HISS gives a threefold-coordinated Si atom (C_3≡Si•) near the interface of SiO₂ on polar 4H-SiC faces (0.8 Å into the 4H-SiC from interface 1, the Si face, (0001), of 4H-SiC against SiO2, total charge 0, reaction: Si-H + H′2 → Si-H′ + HH′) (remark: one path at one site in one model; an end point may not be fully relaxed; the products have a lower arrangement; the same calculation in HSE06 missed its lab check) a FS energy vs. lone neutral passivated center and H₂(g) of 0.16 eV.